DFT results

* CaSrSi(001) surface (Pnma), 13.5 Å film: PBEsol surface energy γ 0.71 J/m^2
* Al2Ga3As4Sb (Cm): PBEsol unit-cell parameter a 7.065 Å, unit-cell edge length b 4.082 Å, lattice parameter c 16.86 Å
* B8P3N5 (Cm): SevenNet-l3i5 (machine-learned potential) (remark: doubtful: it relaxed to a cell whose proportions differ from the given one's by over 8%) bulk modulus B_0 215 GPa
* Pt3SeS5, two-dimensional crystal: PW91 (remark: doubtful: it includes the strain energy of another functional's geometry) formation energy per atom -0.38 eV per atom
* lithium magnesium nitride (LiMgN), slab model of the (101) surface, about 12 Å thick, with Ag for the outermost Li: HSE06 conduction band minimum below the vacuum level 2.67 eV
* TiSiC2(11-20) surface (P63mc), 4.9 Å film: PBE IP 4.35 eV
* TiSiN2O (Cc), point defect V_O[0], 30-atom cell, from the pure elements: LDA (remark: doubtful: it includes the strain energy of another functional's geometry) E_f 6.07 eV
* tetragonal tungsten disilicide(110) surface (I4/mmm), 6.8 Å film: PBEsol DOS within ~0.2 eV of E_F 0.697 states/eV per atom